TaF3Cl (Pm-3m) by LAK -> calculated band gap 0.0 eV
LiScRhPt (F-43m) by LAK -> DOS within ~0.2 eV of E_F 0.332 states/eV per atom, mean Fermi velocity ⟨v_F⟩ 8.022 10⁵ m/s
GaSiO3 (P-31m), +1.5% shear strain between [1-100] and [0001] by G0W0+BSE -> refractive index n at 589 nm with electron-hole interaction 1.826
GaZnCo2Pt2Hf2 (P-4m2) by DFT (PBEsol) -> average volume per atom 15 Å^3/atom
AgCuF6 (P312) by DFT (r2SCAN) -> unit cell dimension a 4.862 angstrom, unit-cell parameter c 4.691 angstrom, ρ_calc 4.935 g/cc, average nearest-neighbour interatomic distance 1.903 angstrom, shortest Cu–neighbor distance in the first coordination shell 1.882 angstrom, longest Cu–X distance (X = first-shell neighbor) 1.882 angstrom
Ti4FePd3 (P4/mmm) by EAM (force field) (remark: without LO-TO splitting) -> highest Γ-point phonon frequency 268 cm^-1
Al2MnGe (Cmcm) by optB86b-vdW -> net magnetization 0.1 μB/atom
HfTa2Sr3O9 (P-3m1) by DFT (r2SCAN) -> incompressibility 191 GPa
SnW4V4 (Imm2), at 2 GPa by DFT (r2SCAN) -> DOS within ~0.2 eV of E_F 0.923 states/eV per atom
TlSe-type In0.5Ga0.5Se (I4/mcm), +0.8% uniaxial strain along [110] by DFT (r2SCAN) -> mean lateral strain ε_lat -0.198 %
AlNi4Hf2Mg (P-3m1) by mBEEF (remark: doubtful: it includes the strain energy of another functional's geometry) -> ΔE_f -0.5 eV/atom
ZnN6 (C2), +2.4% biaxial strain in the (010) plane by CHGNet 0.3.0 (machine-learned potential) -> average volume per atom 16 Å^3/atom
NbBa2O4 (I4/mmm) by SevenNet-0 (machine-learned potential) -> polycrystalline shear modulus in the Voigt-Reuss-Hill approximation 39.72 GPa, VRH Young's modulus 102.8 GPa, single-crystal elastic constant C11 146.3 GPa, single-crystal elastic constant C12 30.02 GPa, single-crystal elastic constant C13 61.37 GPa, single-crystal elastic constant C33 155.0 GPa
Mg2Ge5ZnO8 (P4mm), at 2 GPa by r2SCAN+rVV10 -> unit cell dimension a 3.710 angstrom, unit-cell parameter c 15.07 angstrom, ρ_calc 4.844 g/cc, average nearest-neighbour interatomic distance 2.015 angstrom, shortest O–neighbor distance in the first coordination shell 1.894 angstrom, longest O–X distance (X = first-shell neighbor) 2.115 angstrom
SnTaS3Se (Pm) by r2SCAN+rVV10 -> average volume per atom 23 Å^3/atom
Hg2CdSTe2 (I-4m2), on the lattice of Hg2ZnSTe2 by HSE12 -> calculated band gap 0.9 eV